Calculations on perovskite samarium scandate with DFT (r2SCAN) (remark: with a line 99% as strong at 216 cm⁻¹) yield a strongest Raman line between 120 and 400 cm⁻¹ of 319 cm⁻¹.

With DFT (r2SCAN), we obtain for the calcium vanadium oxide CaV4O11 [Cmcm] (window: 120 400) a strongest Raman line between 120 and 400 cm⁻¹ of 153 cm⁻¹, a scattering efficiency of the strongest Raman line between 120 and 400 cm⁻¹ of 708.2 10⁻⁹ per cm and steradian, a scattering efficiency of all the Raman lines between 120 and 400 cm⁻¹, longitudinal ones aside of 1604.0 10⁻⁹ per cm and steradian, a share of the strongest Raman line between 120 and 400 cm⁻¹ in the spectrum's area of 23 % and a highest vibration at Γ, without the longitudinal shift of 1085 cm⁻¹.